crystal	symmetry	case	functional	remark	result
rhombohedral Sn₂Mg₃S₃Te₂	R3m, No. 160	-	HSE06	doubtful: it includes the strain energy of another functional's geometry	formation enthalpy -0.83 eV atom⁻¹
MnZn2	Pmn21	-	PBEsol	-	DOS within ~0.4 eV of EF 0.653 states/eV per atom; maximum local spin moment 2.930 μ_B
chalcopyrite ZnSiAs₂	-	+1.2% uniaxial strain parallel to [001]	PET-MAD-S 1.6 (machine-learned potential)	-	energy difference ΔE with respect to the unstrained lattice 0.714 meV per atom; uniaxial tensile stress (negative in compression) 0.912 GPa
Ag2ZnSiS2Te2	Pm	-	PET-MAD-S 1.6 (machine-learned potential)	-	formation enthalpy -0.36 eV atom⁻¹